Calculated properties

Task: estimate the optB88-vdW//r2SCAN+rVV10 result for the reaction C4H9S* + NH3 → BuSH + NH2* at a full inhibitor layer of butanethiol (bound by BuSH → C4H9S* + ½ H2; 6.1 per nm²) on bare Cu(111) (1.48 nm² cell) (remark: r2SCAN+rVV10 missed its lab check on layers' densities and losses; a higher saddle may lie on the way; other bonds change too).
Answer: largest barrier from any local minimum along the path 1.08 eV

Q: What does rev-vdW-DF2//r2SCAN+rVV10 give for the reaction C4H11N* → C4H8 + H2N* + H* at a full inhibitor layer of butylamine (bound by BuNH2 → C4H11N*; 1.7 per nm²) on amorphous Si3N4 with 4.3 NH2 and 4.3 NH per nm² (1.16 nm² cell) (remark: r2SCAN+rVV10 missed its lab check on layers' densities and losses; its edge-sharing tetrahedra may be unusually reactive; one patch of a glass that a learned potential made; other bonds change too; the slab has a lower form)?
A: The largest barrier from any local minimum along the path is 1.54 eV and the desorption energy E_des of the gas-phase product is 0.44 eV.

Task: estimate the r2SCAN+rVV10 result for the reaction CHO2* + H* → H2 + CO2* at a full inhibitor layer of HCOOH (bound by HCOOH + OH* → CHO2* + H2O; 4.5 per nm²) on amorphous Al2O3 with 7.2 OH per nm² (1.11 nm² cell) (remark: this method missed its lab check on layers' densities and losses; one patch of a glass that a learned potential made; the slab has a lower form).
Answer: largest barrier from any local minimum along the path 2.09 eV